gaseous LiC10H18N3, the monomer of Li2(C10H18N3)2 (C10H18N3 has SMILES CN(C)Cc1ccc(CN(C)C)[n-]1) (derived from the crystal (space group P21/c, 4 formula units per primitive cell)) was studied in rev-vdW-DF2, where its dipole moment equals 6.07 D.
Within rev-vdW-DF2, gaseous Gd(bipy)(C6H9O2)3 (C6H9O2 has SMILES CCC(=O)C=C(C)[O-]) (from the P21/c structure with 4 formula units per primitive unit cell, hypothetical, modelled on the Er analogue's crystal packing) is found to have a dipole moment of 6.29 D, a mean Gd-O bond length of 2.338 Å and a mean Gd-N bond length of 2.603 Å.
Within ωB97M-V without VV10//ωB97X-D3(BJ), gaseous Fe(CO)3(PF3) (name: tricarbonyl(trifluorophosphine)iron) (remark: a ground state's spin is unsure) is found to have a dipole moment of 1.55 D.
Within scalar-relativistic r²SCAN, an isolated neutral Lu–Ta atom pair (lowest state found, a positive value means Ta is the positive end of the dipole) is found to have a dipole moment (0.4 Å apart) of -0.50 D, a dipole moment (0.45 Å apart) of -1.04 D, a dipole moment (0.5 Å apart) of 0.52 D, a dipole moment (0.6 Å apart) of 0.19 D, a dipole moment (0.7 Å apart) of -0.31 D and a dipole moment (0.8 Å apart) of 0.11 D.
Within ωB97X-D3(BJ), gaseous MoH(CH3N(CH3)NH)Cp2 is found to have a dipole moment of 1.73 D.
gaseous Mo(CH3O)I3 was studied in ωB97X-D3(BJ), where its dipole moment equals 3.10 D.
Within rev-vdW-DF2, gaseous Fe2(C3H6Se2)(CO)6 (C3H6Se2 has SMILES [Se-]CCC[Se-]) (from the crystal with space group P21, 2 formula units per primitive cell, an ordered model of a disordered crystal) is found to have a dipole moment of 5.34 D, a lowest harmonic wavenumber of 24 cm-1, a mean Fe-C bond length of 1.768 Å, a mean Fe-Se bond length of 2.384 Å and a mean bridged Fe-Fe distance of 2.555 Å.
Within ωB97X-D3(BJ), gaseous GeHF3 is found to have a dipole moment of 2.47 D.
gaseous Pt(N(CH3)2)F5 was studied in ωB97X-D3(BJ) (remark: spin-contaminated; a species has a lower, rearranged form), where its dipole moment equals 9.55 D.
Within ωB97X-D3(BJ), gaseous TiCl2I2 is found to have a dipole moment of 0.63 D.
gaseous Zn(NH2)2 was studied in ωB97X-D3(BJ), where its dipole moment equals 1.09 D.
gaseous SbH(N(CH3)2)2 was studied in ωB97X-D3(BJ), where its dipole moment equals 0.92 D.